We ran rev-vdW-DF2 on the sublimation reaction 1/2 Mo2Cl10(s) = MoCl5(g) (molecular crystal, space group Pnma, Z = 4) (remark: this method missed its lab check on differences between like compounds; probably too high, as the crystal has no thermal expansion or disorder; the crystal's vibrations may need more k-points; the crystal's electronic state is unsure) and found that its entropy change from crystal to vapour at 298 K and a pressure of 1 bar is 193 J/(mol K). When solid C6H20N4Si (SMILES CN(C)N[Si](C)(C)NN(C)C) (molecular solid, P-1, 2 f.u. per primitive cell) is calculated with rev-vdW-DF2 (remark: this method missed its lab check on differences between like compounds; probably too high, as the crystal has no thermal expansion or disorder; a very soft mode may overstate the entropy and pressure), the entropy change from crystal to vapour at 298 K and a pressure of 1 bar is 247 J/(mol K). We ran rev-vdW-DF2 on the sublimation 1/4 Cu4(C3H9O3P)4(O2CCF3)4(s) → CuC5F3H9O5P(g) (C3H9O3P has SMILES COP(OC)OC) (molecular crystal, space group P-1, 2 formula units per primitive cell, an ordered model of a disordered crystal) (remark: this method missed its lab check on differences between like compounds; probably too high, as the crystal has no thermal expansion or disorder; a very soft mode may overstate the entropy and pressure) and found that its entropy change from crystal to vapour at 298 K and a pressure of 1 bar is 257 J/(mol K). When solid Ga(PMe3)Cl3 (molecular solid in P21/m, primitive cell of 2 formula units, assumed to pack like the corresponding aluminum compound) is calculated with rev-vdW-DF2 (remark: this method missed its lab check on differences between like compounds; probably too high, as the crystal has no thermal expansion or disorder), the entropy change from crystal to vapour at 298 K and a pressure of 1 bar is 209 J/(mol K). When solid Pd(C9H12F6NO2)2 (C9H12F6NO2 has SMILES COCCN=C(C)CC([O-])(C(F)(F)F)C(F)(F)F) (P-1 phase, molecular solid, 1 formula unit in each primitive cell) is calculated with rev-vdW-DF2 (remark: this method missed its lab check on differences between like compounds; probably too high, as the crystal has no thermal expansion or disorder), the entropy change from crystal to vapour at 298 K and a pressure of 1 bar is 270 J/(mol K). We ran rev-vdW-DF2 on solid Fe(C6H5O)(C5H5) (C6H5O has SMILES [O-]C=C1C=CC=C1) (molecular crystal structure, sp. gr. P212121, primitive cell containing 4 f.u.) (remark: this method missed its lab check on differences between like compounds; probably too high, as the crystal has no thermal expansion or disorder) and found that its entropy change from crystal to vapour at 298 K and a pressure of 1 bar is 205 J/(mol K). When solid Ga(C7H13N2)(Me)2 (C7H13N2 has SMILES CN=C(C)C=C(C)[N-]C) (molecular crystal, space group Pmmn, 2 formula units per primitive cell, hypothetical packing copied from the Al analogue) is calculated with rev-vdW-DF2 (remark: this method missed its lab check on differences between like compounds; probably too high, as the crystal has no thermal expansion or disorder), the entropy change from crystal to vapour at 298 K and a pressure of 1 bar is 214 J/(mol K). When solid C3H9B3Cl3N3 (SMILES CN1B(Cl)N(C)B(Cl)N(C)B1Cl) (molecular solid, P-1, 4 f.u. per primitive cell) is calculated with rev-vdW-DF2 (remark: this method missed its lab check on differences between like compounds; probably too high, as the crystal has no thermal expansion or disorder), the entropy change from crystal to vapour at 298 K and a pressure of 1 bar is 203 J/(mol K). We ran rev-vdW-DF2 on RhF6 in the solid state (molecular crystal, space group Pnma, 4 formula units per primitive cell, hypothetical packing copied from the Ir analogue) (remark: this method missed its lab check on differences between like compounds; probably too high, as the crystal has no thermal expansion or disorder) and found that its entropy change from crystal to vapour at 298 K and a pressure of 1 bar is 147 J/(mol K). When solid Cu(C7H10F6NO2)2 (C7H10F6NO2 has SMILES COCCNCC([O-])(C(F)(F)F)C(F)(F)F) (molecular solid, P-1, 3 f.u. per primitive cell) is calculated with rev-vdW-DF2 (remark: this method missed its lab check on differences between like compounds; probably too high, as the crystal has no thermal expansion or disorder), the entropy change from crystal to vapour at 298 K and a pressure of 1 bar is 270 J/(mol K). When Ti(C5H5)2Cl2 in the solid state (molecular solid in P-1, primitive cell of 4 formula units, assumed to pack like the corresponding zirconium compound) is calculated with rev-vdW-DF2 (remark: this method missed its lab check on differences between like compounds; probably too high, as the crystal has no thermal expansion or disorder), the entropy change from crystal to vapour at 298 K and a pressure of 1 bar is 201 J/(mol K). When the sublimation 1/2 Ga2(dmae)2(Me)4(s) → GaC6H16NO(g) (molecular crystal, space group Pna21, hypothetical packing copied from the In analogue) is calculated with rev-vdW-DF2 (remark: this method missed its lab check on differences between like compounds; probably too high, as the crystal has no thermal expansion or disorder), the entropy change from crystal to vapour at 298 K and a pressure of 1 bar is 207 J/(mol K). We ran rev-vdW-DF2 on the sublimation CrO2F2(s) → CrO2F2(g) (layered structure, space group P21/c, 4 formula units per primitive cell) (remark: this method missed its lab check on differences between like compounds; probably too high, as the crystal has no thermal expansion or disorder; the volume may be wrong, to judge by measurements; the crystal's bond lengths may be wrong, to judge by measurements) and found that its entropy change from crystal to vapour at 298 K and a pressure of 1 bar is 167 J/(mol K). When solid Al(hfac)3 (molecular solid in P21/c, primitive cell of 4 formula units, assumed to pack like the corresponding chromium compound) is calculated with rev-vdW-DF2 (remark: this method missed its lab check on differences between like compounds; probably too high, as the crystal has no thermal expansion or disorder; a very soft mode may overstate the entropy and pressure), the entropy change from crystal to vapour at 298 K and a pressure of 1 bar is 333 J/(mol K). When solid Al(C2H6Te)Br3 (C2H6Te has SMILES C[Te]C) (molecular crystal, space group Pbcm, 4 formula units per primitive cell) is calculated with rev-vdW-DF2 (remark: this method missed its lab check on differences between like compounds; probably too high, as the crystal has no thermal expansion or disorder), the entropy change from crystal to vapour at 298 K and a pressure of 1 bar is 215 J/(mol K). When solid Zr(C5H4Me)2Cl2 (molecular crystal, space group Pnma, 4 formula units per primitive cell, hypothetical packing copied from the Hf analogue) is calculated with rev-vdW-DF2 (remark: this method missed its lab check on differences between like compounds; probably too high, as the crystal has no thermal expansion or disorder), the entropy change from crystal to vapour at 298 K and a pressure of 1 bar is 220 J/(mol K). We ran rev-vdW-DF2 on solid C10H32Si6 (SMILES C[SiH]1[Si](C)(C)[Si](C)(C)[SiH](C)[Si](C)(C)[Si]1(C)C) (molecular crystal, space group P21/c, 2 formula units per primitive cell) (remark: this method missed its lab check on differences between like compounds; probably too high, as the crystal has no thermal expansion or disorder) and found that its entropy change from crystal to vapour at 298 K and a pressure of 1 bar is 232 J/(mol K). When crystalline Al(acac)3 (molecular solid, P21/c, 4 f.u. per primitive cell) is calculated with rev-vdW-DF2 (remark: this method missed its lab check on differences between like compounds; probably too high, as the crystal has no thermal expansion or disorder; a very soft mode may overstate the entropy and pressure), the entropy change from crystal to vapour at 298 K and a pressure of 1 bar is 294 J/(mol K). We ran rev-vdW-DF2 on solid Al(C7H9N)Cl3 (C7H9N has SMILES Cc1cncc(C)c1) (molecular crystal, space group P-1, 2 formula units per primitive cell, hypothetical packing copied from the Ga analogue) (remark: this method missed its lab check on differences between like compounds; probably too high, as the crystal has no thermal expansion or disorder; a very soft mode may overstate the entropy and pressure) and found that its entropy change from crystal to vapour at 298 K and a pressure of 1 bar is 226 J/(mol K). When solid Ga(C7H9N)Cl3 (C7H9N has SMILES Cc1cncc(C)c1) (molecular solid, P-1, 2 f.u. per primitive cell) is calculated with rev-vdW-DF2 (remark: this method missed its lab check on differences between like compounds; probably too high, as the crystal has no thermal expansion or disorder; a very soft mode may overstate the entropy and pressure), the entropy change from crystal to vapour at 298 K and a pressure of 1 bar is 227 J/(mol K).